First-principles data

[rev-vdW-DF2] Ni(tmeda)Cl2 adsorbed on Ni/Si-terminated NiSi(111) precovered with 2.6 H per nm², 1.54 nm² cell, tmeda: tetramethylethylenediamine (remark: this method missed its lab check on clean surfaces; an adsorbed state may be short-lived; it may split as it lands; it binds differently on the clean surface): change in adsorption energy from the clean surface (positive if weaker) = 0.39 eV
[RPBE//rev-vdW-DF2] MoO₂Cl₂ on Si-precovered Mo(110) (10.7 Si/nm²), 1.12 nm² surface supercell (remark: the same calculation in rev-vdW-DF2 missed its lab check on clean surfaces; an adsorbed state may be short-lived; it may split as it lands): change in adsorption energy from the clean surface (positive if weaker) = 2.02 eV
[optB88-vdW//rev-vdW-DF2] C6H6 adsorbed on Rh(111) precovered with 7.9 CO per nm², 1.01 nm² cell (remark: the same calculation in rev-vdW-DF2 missed its lab check on clean surfaces; an adsorbed state may be short-lived): change in adsorption energy from the clean surface (positive if weaker) = 0.58 eV
[RPBE//rev-vdW-DF2] HF adsorbed on Ru(0001) precovered with 3.9 CO per nm², 1.02 nm² cell (remark: the same calculation in rev-vdW-DF2 missed its lab check on clean surfaces; it binds differently on the clean surface): change in adsorption energy from the clean surface (positive if weaker) = 0.09 eV
[rev-vdW-DF2] SiH₃N(CH₃)₂ adsorbed on the N(CH₃)₂-precovered Si-terminated CoSi₂(111) surface (3.6 N(CH₃)₂/nm²), 1.12 nm² surface supercell (remark: this method missed its lab check on clean surfaces; it binds differently on the clean surface): change in adsorption energy from the clean surface (positive if weaker) = 0.56 eV
[RPBE//rev-vdW-DF2] Al(C2H5)3 adsorbed on Al-terminated θ-CuAl2(001) precovered with 1.1 acac per nm², 1.83 nm² cell, acac: acetylacetonate (remark: the same calculation in rev-vdW-DF2 missed its lab check on clean surfaces; the surface itself rearranges; it may split as it lands; the clean surface's cell may differ in width): change in adsorption energy from the clean surface (positive if weaker) = -0.01 eV
[rev-vdW-DF2] NH₂ coadsorbed with acac on Ir(111) (acac preadsorbed at 1.9 nm⁻²), 1.61 nm² cell, acac: acetylacetonate (remark: this method missed its lab check on clean surfaces; the clean surface's cell may differ in width): change in adsorption energy from the clean surface (positive if weaker) = 0.16 eV
[RPBE//rev-vdW-DF2] Ni(cyclo[CCHCHCHCH])(CH2CHCH2) adsorbed on Al/Ni-terminated NiAl(110) precovered with 0.6 Ni(Cp) per nm², 1.64 nm² surface supercell (remark: the same calculation in rev-vdW-DF2 missed its lab check on clean surfaces; the clean surface's cell may differ in width): change in adsorption energy from the clean surface (positive if weaker) = 0.10 eV
[optB88-vdW//rev-vdW-DF2] SiH4 adsorbed on Si-terminated C54-TiSi2(111) precovered with 10.3 Cl per nm², 1.36 nm² cell (remark: the same calculation in rev-vdW-DF2 missed its lab check on clean surfaces; the surface itself rearranges; the layer rearranges into a lower form than its reference; a pose with a barely broken bond is lower; an adsorbed state may be short-lived; the layer has a lower arrangement that the search missed; may include a further rebuilding of the surface): change in adsorption energy from the clean surface (positive if weaker) = -0.02 eV